At the r2SCAN+rVV10 level, K2LiInAs2 (Cmce) shows a mean Bader basin volume (K) of 23.0 Å³, a mean Bader basin volume (Li) of 4.0 Å³, a mean Bader basin volume (In) of 22.4 Å³ and a mean Bader basin volume (As) of 42.7 Å³. At the r2SCAN+rVV10 level, tetragonal Bi4PdRh3Ba2 (P-4m2) shows a mean Bader basin volume (Ba) of 26.1 Å³, a mean Bader basin volume (Rh) of 23.1 Å³, a mean Bader basin volume (Pd) of 22.2 Å³ and a mean Bader basin volume (Bi) of 26.6 Å³. At the r2SCAN level, cubic AlPdRhHf (F-43m) shows a mean Bader basin volume (Hf) of 12.4 Å³, a mean Bader basin volume (Rh) of 22.0 Å³, a mean Bader basin volume (Pd) of 20.2 Å³ and a mean Bader basin volume (Al) of 8.7 Å³. According to r2SCAN, orthorhombic Sn3Ga3Y2 (Pmmm) has a mean Bader basin volume (Y) of 16.3 Å³, a mean Bader basin volume (Ga) of 22.0 Å³ and a mean Bader basin volume (Sn) of 27.4 Å³. At the r2SCAN level, tetragonal In3Au4MgSr2 (P-4m2) shows a mean Bader basin volume (Sr) of 20.8 Å³, a mean Bader basin volume (Mg) of 8.0 Å³, a mean Bader basin volume (Au) of 32.5 Å³ and a mean Bader basin volume (In) of 23.1 Å³. According to r2SCAN+U, monoclinic V5O12 (P21/c) has a mean Bader basin volume (V) of 7.3 Å³ and a mean Bader basin volume (O) of 16.7 Å³. At the r2SCAN level, LaCuF6 (R-3m) shows a mean Bader basin volume (La) of 17.3 Å³, a mean Bader basin volume (Cu) of 6.9 Å³ and a mean Bader basin volume (F) of 11.9 Å³. At the r2SCAN level, monoclinic Pd2NiY8 (C2/m) shows a mean Bader basin volume (Y) of 21.5 Å³, a mean Bader basin volume (Ni) of 38.6 Å³ and a mean Bader basin volume (Pd) of 38.4 Å³. According to r2SCAN, Zr6CuSb2 (P-62m) has a mean Bader basin volume (Zr) of 18.4 Å³, a mean Bader basin volume (Cu) of 22.0 Å³ and a mean Bader basin volume (Sb) of 31.1 Å³. At the r2SCAN+rVV10 level, rhombohedral Sn3Bi2Te2S4 (R-3m) shows a mean Bader basin volume (Bi) of 25.1 Å³, a mean Bader basin volume (Sn) of 22.3 Å³, a mean Bader basin volume (Te) of 39.9 Å³ and a mean Bader basin volume (S) of 26.8 Å³. According to r2SCAN+rVV10, Cs2NaBi (Cmcm) has a mean Bader basin volume (Cs) of 47.4 Å³, a mean Bader basin volume (Na) of 17.6 Å³ and a mean Bader basin volume (Bi) of 83.8 Å³. According to r2SCAN, Ba2Pt6SiAs (R-3m) has a mean Bader basin volume (Ba) of 24.8 Å³, a mean Bader basin volume (Pt) of 23.0 Å³, a mean Bader basin volume (Si) of 10.1 Å³ and a mean Bader basin volume (As) of 15.4 Å³.